DFT results

Compound & Space group & System & Functional & Result & experiment \\
\hline
Al₂SiS & I-42d & (110) face, 7.8 Å thin film & HSE06 hybrid DFT & theoretical minimum direct energy gap 1.391 eV & - \\
LaAuS₂ & Pnnm & substitutional tellurium on the sulfur site (Te_{S}), sublattice concentration 1/16 & r2SCAN meta-GGA & substitution energy 1.18 eV & - \\
Pd5Ni3 & P4/mmm & - & OFR2 & DOS within ~0.4 eV of E_F 1.297 states/eV per atom; spin polarization ratio near the Fermi energy -56.61 %; largest single-site spin moment (m_max) 0.926 μB & - \\
Pt₂Ni₃ & I4/mmm & (101) face, 7.9 Å thin film & r2SCAN meta-GGA & DOS within ~0.2 eV of E_F 0.979 states/eV per atom; spin polarization ratio near the Fermi energy -52.24 %; largest single-site spin moment (m_max) 1.048 μB & - \\
Zr2VAl3 & R-3m & - & r2SCAN+SOC & DOS within ~0.4 eV of E_F 0.828 states/eV per atom & - \\
Rb₂AgAuH₆ & I4/mmm & (100) face, 11.7 Å thin film & HSE06 hybrid DFT & theoretical E_g 3.39 eV & - \\
PdNiSn₂ & P-3m1 & - & MACE-MPA-0 (machine-learned potential) & enthalpy of formation -0.37 eV atom⁻¹ & - \\
BaTlSb & P63mc & - & PBEsol+D3 & directional harmonic mean hole mass ⟨1/m_h*⟩⁻¹ 0.445 m0 & - \\
open-framework Si (Si24) & - & bismuth on a lattice site (Bi_{Si}) (site 1 of 3), sublattice concentration 1/60 & HSE06 hybrid DFT & theoretical largest eigenvalue gap in the neighborhood of the Fermi level 0.705 eV; theoretical E_LUMO − E_HOMO 0.000 eV & undoped Si (open-framework Si24, Cmcm): band gap 1.3 eV (quasidirect) \\
HfSeTe & F-43m & - & HSE06 hybrid DFT & theoretical minimum direct energy gap 0.306 eV & - \\
Y₄GaTeSe₂ & P2/m & - & DFT (PBEsol) & DOS within ~0.4 eV of E_F 0.395 states/eV per atom & - \\
SrPd₂GeP & I4mm & substitutional platinum on the palladium site (Pt_{Pd}), sublattice concentration 1/10 & r2SCAN meta-GGA & substitution energy -0.05 eV & - \\